| Formula | Space group | Theory | Remark | Result |
|---|---|---|---|---|
| tetragonal KFe2OF5 | P4/mmm, #123 | r2SCAN+U | - | maximum local magnetic moment 3.84 μ_B; magnetization 0.00 T; energy advantage of parallel spin alignment over the best alternative arrangement -232.2 meV per magnetic atom |
| trigonal BiMnTaO6 | P-31c, #163 | r2SCAN+U | - | maximum local magnetic moment 2.62 μ_B; magnetization 0.00 T; energy advantage of parallel spin alignment over the best alternative arrangement -1.4 meV per magnetic atom |
| tetragonal EuRu2P2 | I4/mmm, #139 | r²SCAN | - | maximum local magnetic moment 6.79 μ_B; magnetization 0.92 T; abs((N_↑ − N_↓)/(N_↑ + N_↓)) at EF 34 %; energy advantage of parallel spin alignment over the best alternative arrangement 9 meV per magnetic atom |
| tetragonal V7O8 | I-42m, #121 | r2SCAN+U | the magnetic order is undecided | maximum local magnetic moment 2.05 μ_B; magnetization 0.00 T; abs((N_↑ − N_↓)/(N_↑ + N_↓)) at EF 0.0 %; energy advantage of parallel spin alignment over the best alternative arrangement -227.4 meV per magnetic atom |